NbLaCa2O6 [P2_1] / DFT-HSE06 / theoretical VBM–CBM gap: 5.26 eV